First-principles data

| compound | system | functional | remark | ⁶⁷Zn quadrupole coupling constant (C_Q) [MHz] |
|---|---|---|---|---|
| amorphous InGaZnO4 of low density (5.24 g/cm³) | Zn atom (bonded to 5 O at 1.97 to 2.16 Å), defect-free, quenched sample 2 | HSE06 on r2SCAN geometries | such values missed their lab check; a learned potential made the glass; the sign means little, as η is near 1 | 19.1 |